{"formula": "Sr2LaTaO6", "sg": "Pmm2", "case": "at 2 GPa", "xc": "r2SCAN meta-GGA", "remark": "doubtful: two programs disagree under PBEsol", "me* [m_e]": 0.52}
{"formula": "SrO", "case": "two-dimensional crystal", "xc": "DFT (PBEsol)", "me* [m_e]": 0.83}
{"formula": "Cu2AlGaO4", "sg": "Imm2", "case": "-1% (001) biaxial strain", "xc": "DFT-LDA", "me* [m_e]": 0.56}
{"formula": "ordered Zr0.25Ti0.75O2", "sg": "Immm", "xc": "revTPSS", "me* [m_e]": 1.02}